Computed values

- copper at the Σ5 (001) twist grain boundary in body-centered cubic molybdenum, one solute per 0.99 nm² of boundary area: r²SCAN (remark: not checked against measurements) free-surface segregation energy from a substitutional site in bulk Mo (negative if bound) (solute at its most stable site on either fracture surface) -1.66 eV